Calculated properties

At the HSEsol level, RhCuTe4 in No. 10 (uniaxially strained by -0.8% along [100]) shows a calculated band gap of 0.00 eV.
According to r²SCAN, CuAlSTe in Cc has a volume of 22.5 Å³/atom.
According to SCAN, BaCa2Mg in Fm-3m has a volume of 38.4 Å³/atom.
At the WC level, Hf2TiSiC4 in No. 156 shows a calculated smallest direct gap of 0.974 eV.
According to r²SCAN, SrZn2O3 in Immm (-4.5% biaxial strain in the (001) plane, other dimensions held) has an energy relative to the unstrained cell of 50.82 meV/atom and a mean in-plane stress, positive in tension of -16.00 GPa.
At the GGA-PBEsol level, PbCd3Se3S in No. 8 shows a mean electron effective mass of 0.69 m_e.
At the HSE level, Rb2ScCl5 in No. 123 shows a calculated smallest direct gap of 4.953 eV.
According to r²SCAN, CaLa3 in P-6m2 has a formation energy of 0.04 eV/atom.